Calculated properties

* Zn5MgO6 in P31m: DFT (PBEsol) electron band mass 0.19 m_0
* TiTaC2 in P4/mmm: AM05 density of states N(E) averaged over approximately E_F ± 0.2 eV 0.290 states/eV per atom, mean Fermi speed 7.094 10⁵ m/s
* MoW2S4Se2 in Cm, atomically thin sheet, 2 layers: PBE+D3(BJ) computed band gap E_g 1.24 eV
* LiNa2F3 in P-3m1, (10-10)-oriented surface, 5.5 Å film: WC surface energy per unit area 0.70 J m⁻²
* VZrSi2 in Pmn21, (100)-oriented surface, 5.5 Å film: DFT-LDA density of states N(E) averaged over approximately E_F ± 0.2 eV 0.859 states/eV per atom
* TaMn2 in P63/mmc, (10-10) surface, 8.2 Å film: r2SCAN meta-GGA (remark: doubtful) WF 4.33 eV
* chalcopyrite SnMgAs2, (110)-oriented surface, 10.8 Å film: rSCAN (remark: doubtful: it includes the strain energy of another functional's geometry) surface energy per unit area 0.66 J m⁻²
* LiAuTe4 in P2/c, (010)-oriented surface, 8.8 Å film: DFT (PBE) E_vac − E_CBM 3.58 eV
* zinc-blende AlP in F-43m, (110) surface, 13.6 Å film: DFT (PBE) surface energy per unit area 0.90 J m⁻²
* ordered HfSe0.25S1.75, atomically thin sheet: DFT (PBEsol) computed band gap E_g 0.92 eV
* Y3InN4 in Pmmm, neutral Y-on-In antisite, 32-atom cell: DFT-LDA computed widest DOS gap near the Fermi level E_F 0.599 eV, computed E_LUMO − E_HOMO 0.599 eV
* Al2GaP2As in P1, neutral P vacancy (site 2 of 4), 24-atom cell, from the pure elements: MACE-MPA-0 (machine-learned potential) defect formation energy 3.19 eV
* ordered Mg0.75Zn0.25O in I4/mmm: HSE06@PBE computed band gap E_g 4.19 eV
* InSbTe3 in R3m, atomically thin sheet, 3 layers: rev-vdW-DF2 (remark: doubtful) WF 5.34 eV
* CrLiS2 in C2/m, Ti at the Cr position, 1 in 8: r2SCAN meta-GGA total magnetization of the cell 2 Bohr magnetons, largest single-site spin moment (m_max) 2.800 Bohr magnetons
* GaIn2P3 in P3m1, neutral Ga antisite on the In site (site 1 of 4), 36-atom cell, from the pure elements: r2SCAN meta-GGA defect formation energy -0.30 eV
* ordered PbS0.5Se0.5 in R-3m: DFT (PBE) enthalpy of formation -0.56 eV atom⁻¹
* Au3K3Sb2 in R-3m: r2SCAN+D3(BJ) enthalpy of formation -0.53 eV atom⁻¹
* FeCo in Imma, (001)-oriented surface, 4.0 Å film: MACE-MPA-0 (machine-learned potential) surface energy per unit area 2.17 J m⁻²
* MgZnTe2 in P3m1, neutral Mg vacancy, 36-atom cell, from the pure elements: PET-OMAD-S (machine-learned potential) defect formation energy 3.10 eV
* rhodium ditelluride in Pnnm, (100)-oriented surface, 8.1 Å film: DFT (PBEsol) WF 4.64 eV
* ordered Cd0.5Zn0.5Se in R3m, (11-20)-oriented surface, 4.1 Å film: PET-OMAD-S (machine-learned potential) surface energy per unit area 0.28 J m⁻²
* MgLi4 in C2/m, (100)-oriented surface, 20.5 Å film: r2SCAN meta-GGA computed band gap E_g 0.00 eV
* MoWTeSSe2 in Pm: revTPSS harmonic mean of the directional hole effective masses 1.048 m_0